Computed values

4H-SiC (P63mc), Re replacing C (Re_{C}), polytype 4H, C k-site, charge state +1, 2 unpaired e⁻, Re relaxed off-site by r2SCAN meta-GGA => distance r(Re–Si) to the 3 nearest Si atoms adjacent to Re or to its site before relaxation 2.21 Å, Re–Si stretching force constant for the 3 nearest Si atoms among the neighbors of Re and of its initial site 20.3 eV/Å², closest Re···C contact distance among C atoms adjacent to Re or to its site before relaxation 2.36 Å, Re–C stretching force constant for the nearest C among the neighbors of Re and of its initial site 4.2 eV/Å², rhenium–carbon separation (2nd–3rd closest C atoms neighbouring Re or its initial position) 2.39 Å, Re–C stretching force constant for the 2nd to 3rd nearest C atoms among the neighbors of Re and of its initial site 2.9 eV/Å²